First-principles data

| Crystal | Space group | System | Theory | Remark | Result | expt. |
|---|---|---|---|---|---|---|
| ordered Mg$_{0.5}$Cd$_{0.5}$Se | Cm | (010) slab, 10.6 Å film | hybrid DFT (HSE06) | - | electron affinity 3.71 eV | - |
| LaPdSb$_{2}$ | P4/nmm | (100) slab, 9.0 Å film | optB88-vdW | - | density of states within about 0.2 eV of the Fermi level 0.692 states/eV per atom | - |
| La$_{5}$CoAu$_{2}$ | Pbam | (010) slab, 6.2 Å film | r²SCAN+rVV10 | - | surface energy 1.10 J/m² | - |
| HfTa$_{2}$TiSi$_{2}$ | Pmc2$_{1}$ | - | BEEF-vdW | - | formation energy -0.64 eV per atom | - |
| InGaAl2N4 | I-4 | As substituting for Al (site 1 of 2), 1 in 8 | DFT (r2SCAN) | - | lattice constant a 4.578 Å; lattice constant c 9.184 Å; mean distance from the doped site to its 4 nearest neighbours 2.077 Å; change in volume per atom 1.900 % | - |
| BeZnS2 | Pmn21 | (110) surface, 9.7 Å film | HSE12s | - | calculated smallest direct gap 3.170 eV | - |
| BaPdSi$_{3}$ | I4mm | (100) slab, 8.7 Å film | hybrid DFT (HSE06) | doubtful: it includes the strain energy of another functional's geometry | surface energy 0.79 J/m² | - |
| CaCo2P2 | I4/mmm | (100) surface, 5.7 Å film | PET-OMat-S (machine-learned potential) | - | surface energy 1.24 J/m² | - |
| CuC$_{3}$NH$_{4}$I | P$\bar{1}$ | two-dimensional structure, 1 layer | HISS | - | ionization potential 5.44 eV | - |
| UOs$_{2}$Si$_{2}$ | Fmmm | substitutional As impurity at the Si site, 1 in 16 | DFT (PBEsol) | - | density of states within about 0.4 eV of the Fermi level 1.233 states/eV per atom; net spin moment of the cell 0.007 μB; largest spin moment on one atom 1.451 μB | - |
| BeZn$_{2}$Se$_{2}$Te | P3m1 | - | hybrid DFT (HSE06) | - | lattice constant a 4.016 Å; lattice constant c 9.822 Å; density 5.147 g/cm³; mean distance to the nearest neighbour 2.381 Å; shortest distance between two atoms 2.219 Å | - |
| Y2Ag2Mg3 | C2/m | - | DFT (r2SCAN) | - | elastic Debye temperature 274.1 K | - |
| AuCu$_{2}$Zn | I4/mmm | - | DFT (LDA) | - | density of states within about 0.2 eV of the Fermi level 0.272 states/eV per atom; mean Fermi velocity 12.31 10⁵ m/s | - |
| Hf$_{6}$FeGe$_{2}$ | P31m | neutral Hf vacancy defect (14-fold site), 27-atom cell | TM | - | density of states within about 0.4 eV of the Fermi level 0.878 states/eV per atom | - |
| HfAu$_{2}$Al | P6$_{3}$/mmc | (10$\bar{1}$0) slab, 11.4 Å film | HISS | - | work function 4.15 eV | - |
| TlCuMnSe$_{2}$ | I$\bar{4}$m2 | substitutional In impurity at the Mn site, 1 in 5 | hybrid DFT (HSE06) | not the ground state; doubtful: the moment doesn't fit the electron count, so bands are partly filled on this k-mesh | calculated widest gap near the Fermi level 0.641 eV; calculated gap between filled and empty levels 0.000 eV; net spin moment of the cell 19.25 μB; largest spin moment on one atom 4.386 μB | - |
| CdS | R3m | neutral S vacancy defect (site 5 of 5), 40-atom cell | DFT (r2SCAN) | - | calculated widest gap near the Fermi level 1.598 eV; calculated gap between filled and empty levels 1.598 eV | undoped CdS (greenockite, P63mc): band gap 2.4 eV |
| monoclinic WO$_{3}$ | P2$_{1}$/c | substitutional Sc impurity at the W site (site 1 of 2), 1 in 8 | hybrid DFT (HSE06) | - | calculated widest gap near the Fermi level 1.109 eV; calculated gap between filled and empty levels 0.607 eV; largest spin moment on one atom 0.644 μB | undoped WO3 (P21/c): band gap 2.7 eV |
| CdGaSbSe | R3m | (11$\bar{2}$0) slab, 10.8 Å film | DFT (PBEsol) | - | electron affinity 3.99 eV | - |
| CaHgAs | C2/m | - | DFT (r2SCAN) | - | volume 25.7 Å³ per atom | - |
| Ti$_{7}$VMo$_{4}$Co$_{4}$ | Amm2 | middle pair | PET-OMAD-S (machine-learned potential) | - | interaction energy of the pair (negative for attraction) 0.019 eV | - |
| AuBa2Te2F2 | P-4m2 | neutral vacant barium site, simulation box of 28 atoms | DFT (r2SCAN) | - | density of states within about 0.4 eV of the Fermi level 0.482 states/eV per atom | - |
| La$_{5}$YNi$_{4}$Au$_{4}$ | P$\bar{1}$ | - | hybrid DFT (HSE06) | - | formation energy -0.62 eV per atom | - |
| Zr$_{3}$GeO | Cmcm | (110) slab, 10.1 Å film | vdW-DF2 | - | work function 3.94 eV | - |
| MnFePt$_{2}$Ni$_{8}$ | C2/m | - | DFT (PBEsol) | - | energy of mixing from MnPtNi4 and FePtNi4 in the Cmmm structure -0.316 meV/atom; Poisson's ratio (Hill average) 0.297; longitudinal speed of sound in a polycrystal 5.609 km/s; transverse speed of sound in a polycrystal 3.015 km/s; elastic Debye temperature 444.1 K | - |
| Ti$_{2}$N | P$\bar{3}$1m | - | DFT (PBEsol) | - | lowest optical phonon at the zone centre (negative if imaginary) 174.7 cm⁻¹ | - |
| Mg$_{6}$Sn$_{5}$Bi | Immm | (001) slab, 14.5 Å film | hybrid DFT (HSE06) | doubtful: it includes the strain energy of another functional's geometry | surface energy 0.51 J/m² | - |
| MgScPt6 | P4/mmm | - | DFT (PBEsol) | - | density of states within about 0.4 eV of the Fermi level 0.700 states/eV per atom | - |
| ordered Ge$_{0.875}$Si$_{0.125}$ | Pm | substitutional P impurity at the Ge site (site 7 of 7), 1 in 28 | GFN1-xTB (tight binding) | - | calculated gap between filled and empty levels 0.000 eV | - |
| Fe$_{4}$Pd$_{2}$Pt$_{3}$ | Fmm2 | - | DFT (r2SCAN) | - | density 13.39 g/cm³ | - |
| Rb$_{2}$H$_{2}$SeO$_{2}$Cl$_{4}$ | Cmc2$_{1}$ | neutral H vacancy defect (site 1 of 2), 44-atom cell | DFT (r2SCAN) | - | net spin moment of the cell 1 μB; largest spin moment on one atom 0.353 μB | - |
| PdPtCu$_{2}$ | P4/mmm | - | HSE12s | - | calculated band gap 0.00 eV | - |